DFT results

| Formula | Space group | System | Theory | Formation energy [eV] | expt. |
|---|---|---|---|---|---|
| Ti | Fm-3m | neutral V_Ti, 36-atom cell, from the pure elements | GFN1-xTB (tight binding) | 0.67 | Ti (P63/mmc): vacancy formation energy = 1.27 eV |